amorphous Ga-Zn oxide (Ga:Zn = 1:5), Zn atom (neighbours O at 1.91, 1.92 and 1.97 Å; nearest metal Ga at 2.76 Å; 1.77 Å from the defect) at an O vacancy (charge +1; the missing O was bonded to 2 Ga and 1 Zn; nearest metals Ga at 1.6 Å, Zn at 1.8 Å, Ga at 2.1 Å, Zn at 3.4 Å and Zn at 3.4 Å) by HSE06 on r2SCAN geometries (remark: a learned potential made the glass; this form is never the stable one in HSE06) → s-channel spin population in the atom's projector augmented-wave sphere 0.016 electrons, α minus β p-electron population in the atom's PAW sphere 0.041 electrons, spin-up minus spin-down d occupation in the atom's PAW sphere 0.024 electrons